{"formula": "BaPbHgO2I2", "sg": "Cm", "xc": "r2SCAN+rVV10", "average Ba Bader charge [e]": 1.54, "average Pb Bader charge [e]": 1.28, "average Hg Bader charge [e]": 0.82, "average O Bader charge [e]": -1.16, "average I Bader charge [e]": -0.66}
{"formula": "C6H7NO2", "sg": "P-1", "xc": "r2SCAN+rVV10", "average C Bader charge [e]": 0.35, "average H Bader charge [e]": 0.24, "average O Bader charge [e]": -1.20, "average N Bader charge [e]": -1.33}
{"formula": "C17H12N2", "sg": "P-1", "xc": "r2SCAN+rVV10", "average C Bader charge [e]": 0.12, "average H Bader charge [e]": 0.05, "average N Bader charge [e]": -1.27}
{"formula": "Sr2Pt4SnGe3", "sg": "P-4m2", "xc": "r2SCAN", "average Sr Bader charge [e]": 1.44, "average Pt Bader charge [e]": -1.09, "average Sn Bader charge [e]": 0.60, "average Ge Bader charge [e]": 0.29}
{"formula": "FrYbI3", "sg": "Cmcm", "xc": "r2SCAN+rVV10", "average Fr Bader charge [e]": 0.82, "average Yb Bader charge [e]": 1.49, "average I Bader charge [e]": -0.77}
{"formula": "Ca3AgC", "sg": "P-1", "xc": "r2SCAN", "average Ca Bader charge [e]": 1.07, "average Ag Bader charge [e]": -2.12, "average C Bader charge [e]": -1.10}
{"formula": "MgVRhIr", "sg": "F-43m", "xc": "r2SCAN", "average Mg Bader charge [e]": 1.61, "average V Bader charge [e]": 1.26, "average Rh Bader charge [e]": -1.09, "average Ir Bader charge [e]": -1.78}
{"formula": "BaPd2BiSb", "sg": "P21/m", "xc": "r2SCAN+rVV10", "average Ba Bader charge [e]": 1.29, "average Pd Bader charge [e]": -0.61, "average Bi Bader charge [e]": 0.00, "average Sb Bader charge [e]": -0.08}
{"formula": "BaY4Al5", "sg": "P4/mmm", "xc": "r2SCAN", "average Ba Bader charge [e]": 0.97, "average Y Bader charge [e]": 1.36, "average Al Bader charge [e]": -1.28}
{"formula": "In2Ga2Sn", "sg": "P4/mbm", "xc": "r2SCAN", "average In Bader charge [e]": 0.22, "average Ga Bader charge [e]": -0.19, "average Sn Bader charge [e]": -0.06}
{"formula": "PrIr3B2", "sg": "P6/mmm", "xc": "r2SCAN", "average Pr Bader charge [e]": 1.62, "average Ir Bader charge [e]": -0.55, "average B Bader charge [e]": 0.02}
{"formula": "LaY2HfN4", "sg": "P2/m", "xc": "r2SCAN", "average La Bader charge [e]": 1.68, "average Y Bader charge [e]": 1.88, "average Hf Bader charge [e]": 2.25, "average N Bader charge [e]": -1.92}
{"formula": "Fr3Co2F7", "sg": "I4/mmm", "xc": "r2SCAN+U", "average Fr Bader charge [e]": 0.93, "average Co Bader charge [e]": 1.54, "average F Bader charge [e]": -0.84}
{"formula": "KYHg2F8", "sg": "Pmmm", "xc": "r2SCAN", "average K Bader charge [e]": 0.89, "average Y Bader charge [e]": 2.41, "average Hg Bader charge [e]": 1.37, "average F Bader charge [e]": -0.76}
{"formula": "K4Au3I", "sg": "R-3m", "xc": "r2SCAN", "average K Bader charge [e]": 0.80, "average Au Bader charge [e]": -0.80, "average I Bader charge [e]": -0.78}
{"formula": "TaNi7As2", "sg": "I4/mmm", "xc": "r2SCAN", "average Ta Bader charge [e]": 1.36, "average Ni Bader charge [e]": -0.11, "average As Bader charge [e]": -0.30}
{"formula": "RbMgPuCl6", "sg": "P-31c", "xc": "r2SCAN+U", "average Rb Bader charge [e]": 0.90, "average Mg Bader charge [e]": 1.75, "average Pu Bader charge [e]": 2.07, "average Cl Bader charge [e]": -0.79}
{"formula": "Cu3Nb(PO4)4", "sg": "Pm", "xc": "r2SCAN", "average Cu Bader charge [e]": 1.35, "average Nb Bader charge [e]": 2.91, "average P Bader charge [e]": 3.87, "average O Bader charge [e]": -1.40}
{"formula": "VMo4", "sg": "R-3m", "xc": "r2SCAN", "average V Bader charge [e]": 0.75, "average Mo Bader charge [e]": -0.19}
{"formula": "Rh2SiAs", "sg": "Pmn21", "xc": "r2SCAN", "average Rh Bader charge [e]": -0.46, "average Si Bader charge [e]": 0.83, "average As Bader charge [e]": 0.08}
{"formula": "NiCuAs2", "sg": "P-3m1", "xc": "r2SCAN", "average Ni Bader charge [e]": 0.07, "average Cu Bader charge [e]": 0.29, "average As Bader charge [e]": -0.18}
{"formula": "Na6CaI8", "sg": "Fm-3m", "xc": "r2SCAN+rVV10", "average Na Bader charge [e]": 0.87, "average Ca Bader charge [e]": 1.52, "average I Bader charge [e]": -0.84}
{"formula": "Y3Mg3Rh2Cu", "sg": "P-62m", "xc": "r2SCAN", "average Y Bader charge [e]": 1.54, "average Mg Bader charge [e]": 1.33, "average Rh Bader charge [e]": -2.83, "average Cu Bader charge [e]": -2.96}
{"formula": "TiCrGeC", "sg": "P-3m1", "xc": "r2SCAN", "average Ti Bader charge [e]": 1.53, "average Cr Bader charge [e]": 1.12, "average Ge Bader charge [e]": -0.84, "average C Bader charge [e]": -1.81}